Compound & Space group & Theory & Remark & Volume [Å³/atom] \\
\hline
Rb6TeSe5 & P31m & SevenNet-0+D3(BJ) (machine-learned potential) & doubtful: it relaxed to a cell whose proportions differ from the given one's by over 8% & 38 \\
MgPtZn & F-43m & MS-PBEl & - & 19 \\
Mg5Au6Ga & Immm & MACE-MPA-0 (machine-learned potential) & - & 18 \\
Cs4Sb2O5 & Cm & r²SCAN & - & 27 \\